Calculated properties

## Mg3 N4 Pu1 (P2/c)
r2SCAN results
total magnetic moment per atom: 0.00 Bohr magnetons per atom

## 2H-YCuO$_{2}$ (P6$_{3}$/mmc)
HSE06 results
cell volume per atom: 15.3 Å^3/atom

## Ca1 Ga1 N1 (P4/nmm)
r2SCAN+rVV10 results
rigidity modulus: 60 GPa
modulus of elasticity in tension: 146 GPa

## Sc3SbSe2 (C2/c)
r2SCAN+rVV10 results
cell volume per atom: 21.8 Å^3/atom

## wurtzite cadmium telluride
the study of doping limits (r2SCAN+rVV10, against HSE06's band edges) results
n-type pinning energy below the CBM: -0.24 eV
E$_{F}$ − E$_{V}$ at the p-type doping limit: -0.37 eV
lower of the two doping limits, each measured into the gap from its band edge: -0.37 eV

## Be1 Fe2 (I4/mmm)
r2SCAN results
mean formation energy of a set of vacancies: 1.50 eV

## Ge3 Se2 Te1 (P3m1)
r2SCAN+rVV10 results
density: 5.75 g cm⁻³
energy relative to competing phases: 55 meV atom⁻¹
E$_{coh}$ per atom: 3.48 eV atom⁻¹

## Al1 As1 Ga1 P1 (R3m)
an optimally tuned hybrid (PBE-based) results
tuned fraction of short-range exact exchange: 26.9 %
second central moment of the Wannier function used in the tuning procedure: 3.35 Å²

## Al12 Pt7 Sr2 (P$\bar{6}$)
r2SCAN results
total magnetic moment per atom: 0.00 Bohr magnetons per atom

## Al6 Nb1 Zr1 (P4/mmm), (112) surface
r2SCAN results
surface energy per unit area: 1.68 J m-2

## Mn2 O8 Sn3 (P6$_{3}$mc)
r2SCAN+U results
density: 5.92 g cm⁻³
energy relative to competing phases: 52 meV atom⁻¹

## Cu1 Hg1 In1 Te3 (Cm)
HSE06+D3 results
calculated smallest valence-to-conduction band separation at the same k-point: 0.69 eV
calculated band-gap energy (incl. SOC): 0.47 eV
density: 6.94 g cm⁻³
energy relative to competing phases: 7 meV atom⁻¹